- θ-alumina, ($\mathrm{Ga_{Al}}$–$\mathrm{V_{Al}}$) defect complex, charge -2, spin 1/2, on the Al site with 4 O at a mean 1.77 Å and the Al site with 4 O at a mean 1.77 Å, about C1 symmetry, nucleus: Al with 6 O at 1.81 to 2.09 Å, part of the defect, 6.33 Å from the atom with the most spin: PBEsol on HSE06 geometries ²⁷Al quadrupolar coupling constant -11.0 MHz, atomic spin population (Voronoi partitioning) 0.000 electrons
- w-aluminum nitride, ($\mathrm{Hf_{Al}}$–$\mathrm{Hf_{Al}}$) defect complex, charge +1, spin 1/2, about Cs symmetry, nucleus: Al with 4 N at 1.88 to 1.89 Å, 3.19 Å from the atom with the most spin, mean of 2 alike: r²SCAN on HSE06 geometries ²⁷Al quadrupolar coupling constant 2.47 MHz, atomic spin population (Voronoi partitioning) 0.004 electrons